First-principles data

* amorphous SiO2 with 4.1 OH per nm², MoO2Br2 adsorbed on a full inhibitor layer of (dimethylamino)trimethylsilane (bound by SiMe3(NMe2) + H* → SiC3H9* + C2H7N; 2.8 per nm²), less one molecule per cell,, 1.45 nm² cell, gas at 10 Pa: transition-state theory on rev-vdW-DF2//r2SCAN+rVV10 (remark: not checked against measurements; one patch of a glass that a learned potential made; the slab has a lower form; with estimated vibrations) log10(θ) at adsorption-desorption equilibrium for the intact molecule, 400 °C, reactions ignored -10.4